DFT results

r2SCAN shifted to the HSE06 gap gives SrPb2Br6·5H2O (space group C2/c) an absorption threshold for vertical transitions at α = 1 μm⁻¹ of 4.63 eV, a calculated energy difference ΔE (absorption onset minus band gap) of 0.12 eV, an absorption threshold for vertical transitions at α = 10 μm⁻¹ of 4.75 eV, an optical absorption coefficient for vertical transitions at a wavelength of 589 nm of 0.00 per μm and a maximum theoretical PV efficiency for a 0.5-micrometer-thick absorber (direct absorption only) of 0.0 %.
r2SCAN+rVV10 gives PtAl2Br8 (space group C2/m) a nearest-neighbour Al–Br distance of 2.25 Å and a nearest-neighbour Pt–Br distance of 2.45 Å.
DFT (r2SCAN) predicts that Sr4Pd3Si (space group Pmm2) has an ε_2 at 0.5 eV excluding the intraband (Drude) term of 30, an ε_2 at 0.75 eV excluding the intraband (Drude) term of 24, an ε_2 at 1 eV excluding the intraband (Drude) term of 22, an ε_2 at 1.25 eV excluding the intraband (Drude) term of 16, an ε_2 at 1.5 eV excluding the intraband (Drude) term of 14 and an ε_2 at 2 eV excluding the intraband (Drude) term of 12.
r2SCAN+rVV10 gives Ca3SnI8 (space group R-3m) a nearest-neighbour Ca–I distance of 3.13 Å and a nearest-neighbour Sn–I distance of 3.17 Å.
DFT (r2SCAN) predicts that SrNiIn2 (space group Cmcm) has a C11 of 76.8 GPa, a C12 of 56.9 GPa, a C13 of 21.6 GPa, a C22 of 81.7 GPa, a C23 of 47.8 GPa and a C33 of 104 GPa.
r2SCAN+rVV10 gives CsGdZnSe3 (space group Cmcm) a m_h* along a of 0.30 mₑ, a m*_h,∥c of 3.0 mₑ and an effective mass of holes in the b direction of 4.3 mₑ.
DFT (r2SCAN) predicts that TiRuIrIn (space group F-43m) has a L* of 77, a color coordinate a* of 6, a b* of -4 and a chroma (C*_ab) of 7.
DFT (r2SCAN) gives La4Ni3Ge8 (space group Pmm2) (remark: metallic, and in good metals electrons carry most of the heat) a K/G of 1.70, a v_l of 4.74 km s⁻¹, a shear-wave speed c_s of 2.72 km s⁻¹, a Debye sound velocity v_D of 3.02 km s⁻¹, a Θ_D of 329 K and a minimum lattice thermal conductivity κ_min of 0.76 W m-1 K-1.